First-principles data

Q: What does DFT-PBE give for Co3RhAl4 (space group #229) (-1.5% biaxial strain in the (110) plane)?
A: The near-Fermi-level density of states (DOS, window half-width ≈ 0.2 eV) is 0.397 states/eV per atom and the ⟨σ∥⟩ (tension positive) is -6.257 GPa.

Task: estimate the DFT-PBEsol result for ZrSiGe2 (space group #156).
Answer: near-Fermi-level density of states (DOS, window half-width ≈ 0.2 eV) 0.394 states/eV per atom and Fermi velocity averaged over the Fermi surface 2.029 10⁵ m/s

Task: estimate the DFT-PBE result for In3GaP2As2 (space group #8).
Answer: V/N 26.5 A^3/atom

Task: estimate the DFT (LDA) result for Pd4AuAgSn4 (space group Pm).
Answer: near-Fermi-level density of states (DOS, window half-width ≈ 0.2 eV) 0.340 states/eV per atom

Task: estimate the DFT-r2SCAN result for YMn3V3Ge6 (space group P6mm) (remark: doubtful).
Answer: ΔHf -0.38 eV/atom

Q: What does DFT (LDA) give for CsCl-type FeAl (-2% uniaxial strain along [001])?
A: The magnetization M is 0.33 μB per atom.

Task: estimate the BLYP result for a 2D sheet of CrOCl.
Answer: ionization energy 5.59 eV

Task: estimate the CHGNet 0.3.0 (machine-learned potential) result for Mg2Cd2ZnHgTe6 (space group #5) (-0.5% biaxial strain in the (100) plane).
Answer: V/N 34.4 A^3/atom

Task: estimate the DFT (LDA) result for GaAlAsSb (space group #156).
Answer: frequency of the lowest Γ-point optical mode (negative values denote imaginary frequencies) 47.47 cm-1

Task: estimate the DFT-PBE result for Pt5AlP (space group #123).
Answer: V/N 15.3 A^3/atom

Q: What does DFT-PBEsol give for Mg3Sn2O5 (space group I4/mmm)?
A: The frequency of the lowest Γ-point optical mode (negative values denote imaginary frequencies) is -25.39 cm-1.

Task: estimate the PET-MAD-S 1.6 (machine-learned potential) result for Hf2TaNbC4 (space group #74) (Imma order with 62% unlike pairs).
Answer: V/N 11.7 A^3/atom